{"formula": "NaKPH", "sg": "P3m1", "xc": "HISS", "c13 [GPa]": 3.82, "c33 [GPa]": 29.55, "c44 [GPa]": 4.34, "polycrystalline Poisson's ratio ν (Hill average)": 0.287, "v_L (polycrystal) [km s⁻¹]": 4.281, "isotropic aggregate V_S [km s⁻¹]": 2.339}
{"formula": "TlGa5InSb7", "sg": "R3m", "xc": "rev-vdW-DF2", "remark": "doubtful: it includes the strain energy of another functional's geometry", "heat of formation [eV/atom]": -0.04}